First-principles data

We ran r2SCAN+rVV10 on SiMe3Cl adsorbed on hydroxylated MgO(111), with 13.1 bridging OH per nm² (undissociated, 1.09 molecules/nm²) and found that its minimum nonbonded Cl(ads)···H(surf) distance is 2.76 Å and its largest change in Si-Cl bond length on adsorption is 0.017 Å.